Crystal	Space group	Functional	Result
HfPt5Si	P4/mmm	r²SCAN	permittivity at 633 nm (ε1) 16; permittivity at 633 nm (ε2) 38
Rb<sub>2</sub>VCl<sub>4</sub>F	P4/mmm, No. 123	r²SCAN+U+rVV10 shifted to the HSE06 gap	refractive index at 589 nm (across c) 1.69; refractive index at 589 nm (along c) 1.59